Calculated properties

* AuCs₂H (R-3m, #166): MS1 electron effective mass m* 0.43 m0
* CdHfN₂ (I-42d, #122): AM05 electron effective mass m* 0.47 m0
* CaGeI₄ (C2/m, #12): rVV10 electron effective mass m* 0.36 m0
* LuN₃Y₂ (Imm2, #44): DFT-PBEsol electron effective mass m* 0.32 m0